Simulation summary

* SrCaY4O8 [Amm2], +1.2% biaxial strain in the (001) plane: PBEsol total energy per atom referenced to zero strain 2.696 meV per atom, average in-plane stress (tensile positive) 2.696 GPa
* indium monoantimonide [No. 53], uniaxial strain ∥ [001]: -1.5%: HSE06 near-Fermi-level density of states (DOS, window half-width ≈ 0.4 eV) 0.440 states/eV per atom, σ$_{uniaxial}$ (tensile > 0) -0.946 GPa
* NbW$_3$S$_4$Se$_4$ [No. 187], -3% isotropic strain within the (0001) plane: PBEsol+DMFT long-time d-shell moment in the paramagnet (maximum over sites) 0.216 μB, largest unscreened (instantaneous) d-shell local moment 1.705 μB, quasiparticle mass renormalization 1.078
* PtSeTe [No. 186]: r²SCAN (remark: doubtful: it includes the strain energy of another functional's geometry) E$_{form}$ -0.1 eV/atom
* Ga2Al5As2Sb5 [R3m]: r²SCAN E$_{form}$ -0.3 eV/atom
* KRb3Li4Te4 [I4mm]: WC atomic volume 31 Å³/atom
* C$_{10}$H$_{12}$N$_2$ [No. 9], at a pressure of 2 GPa: rVV10 (remark: doubtful: the cell isn't fully relaxed; without LO-TO splitting) highest phonon wavenumber at q = 0 (without LO–TO splitting) 3122 cm-1
* Pd$_5$Cu$_4$ [No. 139]: EAM (force field) isotropic shear modulus μ (Hill approximation) 42.09 GPa, Hill-averaged Young's modulus 116.0 GPa, C$_{11}$ 233.0 GPa, C$_{12}$ 99.44 GPa, C$_{13}$ 144.3 GPa, C$_{33}$ 181.3 GPa